Lu₃Si₂ (P4/mbm, no. 127)
functional: r2SCAN meta-GGA
elastic shear modulus: 57 GPa
Young's modulus E: 140 GPa

Ba₄InN₂ (C2/m, no. 12)
functional: r2SCAN+rVV10
ρ_calc: 5.05 g/cc
ΔE vs. competing phases: 85 meV/atom
E_coh per atom: 3.60 eV/atom
DOS(EF): 0.20 per eV per atom

Cs₂Mg₂CoSb₃O₁₂ (P-1, no. 2)
functional: r2SCAN meta-GGA
total magnetic moment per atom: 0.00 μB per atom

Ga7Se10 (I-4)
functional: HSE06 hybrid DFT
theoretical E_gap: 0.82 eV

periclase (MgO), (1 0 0) facet, against: Si
functional: r2SCAN+rVV10
E_vac − E_VBM (semilocal DFT): 5.46 eV
electron affinity Eea calculated with a semilocal XC functional: -0.31 eV
measured: ionisation energy 6.7 eV (rock-salt, (100) face); MgO (Fm-3m): electron affinity 0.85 eV

Sr₂MgO₂Cl₂ (I4/mmm, no. 139)
functional: r2SCAN+rVV10
ρ_calc: 4.06 g/cc
ΔE vs. competing phases: 24 meV/atom
E_coh per atom: 4.98 eV/atom

spurrite Ca₅Si₂O₈(CO₃)
functional: r2SCAN meta-GGA
ρ_calc: 3.05 g/cc
ΔE vs. competing phases: -4 meV/atom
E_coh per atom: 6.18 eV/atom
measured: density 3.025 g/cm³ (spurrite, calculated from X-ray cell)

Ca₂BiI (R-3m, no. 166)
functional: HSE06 with spin-orbit coupling
theoretical E_gap: 1.05 eV